Calculated properties

- BaSrGa2Si2 (space group P-3m1, no. 164): DFT (r2SCAN) Fermi-level density of states 0.37 per eV per atom
- VWIr2 (space group Cmmm, no. 65): DFT (r2SCAN) Fermi-level density of states 0.73 per eV per atom
- Nb3AuZn (space group P213, no. 198): DFT (r2SCAN) Fermi-level density of states 0.73 per eV per atom
- Hf3NbB4 (space group Amm2): DFT (r2SCAN) Fermi-level density of states 0.38 per eV per atom